Hf₂GeSiO₈ (space group #65) was studied in MACE-MPA-0 (machine-learned potential), where its Debye temperature derived from elastic moduli equals 587.0 K.